r2SCAN on r2SCAN+rVV10 geometries gives a freestanding ZrO$_{2}$ membrane with (111) faces and 6 cation layers, derived from the polar oIII polymorph (Pca2_1) (polar axis c, with 1 × (OH⁻ added on the positive face and H⁺ added on the negative face), doped with 1 La for Zr and 1 interstitial H per 46 Å² cell, dopants in the middle layers) (remark: not checked against measurements) an E$_{sol}$ (from H$_{2}$O and hexagonal La$_{2}$O$_{3}$, releasing m-ZrO$_{2}$) of 0.382 eV per La. r2SCAN on r2SCAN+rVV10 geometries predicts that an m-Hf$_{0.5}$Zr$_{0.5}$O$_{2}$ (001) slab in vacuum (P21/c, 6 cation layers) (Hf and Zr in alternate planes, 2×1 cell, bare, doped with 1 La for Hf and 1 F for O per 53 Å² cell, dopants in the middle layers) (remark: not checked against measurements) has a solution energy of La taking up hexagonal La$_{2}$O$_{3}$ and HF and giving off monoclinic HfO$_{2}$ and H$_{2}$O of -0.522 eV per La.